DFT-r2SCAN run on SnAgGd3S7 (space group No. 173) finished: shortest Sn–S bond length = 2.38 Å, shortest Ag–S bond length = 2.48 Å, shortest Gd–S bond length = 2.76 Å
DFT-r2SCAN run on UCs2B2O7 (space group No. 15) finished: shortest B–O bond length = 1.35 Å, shortest U–O bond length = 1.85 Å, shortest Cs–O bond length = 3.01 Å
DFT-r2SCAN run on Nb6MoZn (space group I4/mmm) finished: shortest Nb–Mo bond length = 2.81 Å, shortest Nb–Zn bond length = 2.81 Å, closest Nb–Nb contact distance = 2.83 Å
DFT-r2SCAN run on Ga3Ir4MgLa2 (space group No. 115) finished: shortest Ir–Ga bond length = 2.48 Å, shortest Mg–Ir bond length = 2.60 Å, shortest La–Ga bond length = 3.26 Å
r2SCAN+U run on TlNiC2O6 (space group No. 148) finished: shortest C–O bond length = 1.29 Å, shortest Ni–O bond length = 2.06 Å, shortest Tl–O bond length = 2.51 Å
r2SCAN+rVV10 run on AmTlTe2 (space group No. 166) finished: shortest Am–Te bond length = 3.14 Å, shortest Tl–Te bond length = 3.43 Å
DFT-r2SCAN run on PdCr3B3 (space group No. 63) finished: closest B–B contact distance = 1.74 Å, shortest Pd–B bond length = 2.18 Å, shortest Cr–B bond length = 2.22 Å
r2SCAN+rVV10 run on NpCeNa2Se4 (space group No. 10) finished: shortest Np–Se bond length = 2.94 Å, shortest Ce–Se bond length = 2.97 Å, shortest Na–Se bond length = 3.03 Å
DFT-r2SCAN run on PtAgAu2 (space group Cm) finished: shortest Ag–Au bond length = 2.84 Å, shortest Pt–Au bond length = 2.84 Å
r2SCAN+rVV10 run on C14H15N3O (space group No. 4) finished: shortest H–N bond length = 1.02 Å, shortest C–H bond length = 1.08 Å, shortest C–O bond length = 1.25 Å, shortest C–N bond length = 1.33 Å, closest C–C contact distance = 1.39 Å
r2SCAN+rVV10 run on C15H16N2O3 (space group P-1) finished: shortest H–N bond length = 1.02 Å, shortest C–H bond length = 1.08 Å, shortest C–O bond length = 1.26 Å, shortest C–N bond length = 1.32 Å, closest C–C contact distance = 1.39 Å
DFT-r2SCAN run on Ag6Pd12Se (space group No. 148) finished: closest Pd–Pd contact distance = 2.78 Å, shortest Pd–Ag bond length = 2.79 Å, shortest Pd–Se bond length = 2.79 Å
r2SCAN+rVV10 run on Ba6As3IBr2 (space group No. 12) finished: shortest Ba–As bond length = 3.21 Å, shortest Ba–Br bond length = 3.54 Å, shortest Ba–I bond length = 3.60 Å
DFT-r2SCAN run on SnHgK2 (space group No. 63) finished: shortest Hg–Sn bond length = 2.78 Å, shortest K–Sn bond length = 3.69 Å
DFT-r2SCAN run on Al2SrP2 (space group No. 194) finished: shortest Al–P bond length = 2.45 Å, shortest Sr–P bond length = 3.06 Å
DFT-r2SCAN run on KNa2O2H (space group No. 107) finished: shortest O–H bond length = 1.00 Å, shortest Na–O bond length = 2.27 Å, shortest K–O bond length = 3.08 Å